## BaPt₂Ga₂ (No. 129), (100) facet, 8.9 Å film
PBEsol results
density of states within about 0.2 eV of the Fermi level: 0.461 states/eV per atom

## BaFeNiP2 (C2), neutral Fe vacancy, 30-atom cell
PBEsol results
density of states within about 0.4 eV of the Fermi level: 0.671 states/eV per atom
spin polarisation near the Fermi level: 7.40 %
net spin moment of the cell: 2.328 μB
largest spin moment on one atom: 1.060 μB

## ZrPdNiSn (F-43m), neutral Zr vacancy, 32-atom cell, from the pure elements
HSE06 results
remark: doubtful: it includes the strain energy of another functional's geometry
formation energy: 2.8 eV

## NbVMoSi₂ (No. 65)
r2SCAN-L results
remark: doubtful: it includes the strain energy of another functional's geometry
formation energy: -0.4 eV per atom